Computed values

Compound & Method & Remark & Thermochemical threshold at 0 K [eV] \\
\hline
gas-phase electron–TaHF$_3$ collision process yielding the TaF$_3$⁺ fragment ion, a neutral H atom and 2 free electrons & ωB97M-V//ωB97X-D3(BJ) & not checked against measurements & 10.85 \\
gas-phase electron-impact dissociative ionization InS + e⁻ → S⁺ + In + 2e⁻ & ωB97M-V//ωB97X-D3(BJ) & not checked against measurements & 13.39 \\
electron-induced loss of a singly charged chlorine cation from gas-phase SnHCl$_3$ leaving neutral SnHCl$_2$ and 2 free electrons & ωB97M-V//ωB97X-D3(BJ) & not checked against measurements & 16.73 \\
gas-phase dissociative ionization e⁻ + BMe2(NH3) → BMe2 + NH3⁺ + 2 e⁻ & ωB97M-V//ωB97X-D3(BJ) & not checked against measurements & 10.90 \\